Computed values

r²SCAN run on PbSi2Ge3 (space group Cm, no. 8), cell parameters taken from SnSi2Ge3 (remark: doubtful: so small a gap may close between the k-points) finished: calculated bandgap energy = 0.03 eV
r²SCAN run on Cr6PSb5 (space group R32, no. 155) finished: calculated bandgap energy = 0.00 eV
HSE06 run on Rb4ZrSe4 (space group P-43m, no. 215) finished: calculated bandgap energy = 3.67 eV
HSE06 run on Cu3TeS3Cl (space group R3m, no. 160) finished: calculated bandgap energy = 1.73 eV
PBE0@PBE run on SnPt2S3Se3 (space group P3m1), +1.5% uniaxial strain along [11-20] finished: calculated bandgap energy = 1.38 eV
GGA-PBE run on HfZrTiSiO8 (space group P2, no. 3), +2% (100) biaxial strain finished: calculated bandgap energy = 2.62 eV
PBE+D3(BJ) run on high quartz (SiO2), under 4 GPa pressure finished: calculated bandgap energy = 5.74 eV; vs lab value: SiO2 (phase not stated) at ambient pressure: band gap = 9.0 eV (indirect)
HSE06@PBE run on CsAlO2 (space group Fd-3m, no. 227), +1% (001) biaxial strain finished: calculated bandgap energy = 6.13 eV